At the HSE06+D3(BJ) level, an S vacancy with added Cl near the interface of amorphous SiO2 on monolayer MoS2 (1.5 Å into the monolayer MoS2 from interface 1) (remark: one site in one model; shallow levels aren't counted) shows a stable charge with the Fermi level at the VBM of monolayer MoS2 of 1 e and a stable charge with the Fermi level at the CBM of monolayer MoS2 of -1 e.